AuY4AsSe2 (space group P2/m, No. 10) by DFT-r2SCAN -> electronic density of states near the Fermi level (within about 0.4 eV) 0.532 states/eV per atom